DFT results

When NH3 on the clean Ti-terminated TiN(111) surface (adsorbed as the whole molecule, 1.08 per square nanometre) is calculated with r²SCAN+rVV10 (remark: the slab's magnetism is unchecked; the slab's magnetism is probably much exaggerated), the shortest bond from adsorbate N to surface Ti is 2.25 Å and the maximum adsorption-induced N–H bond length change is 0.004 Å.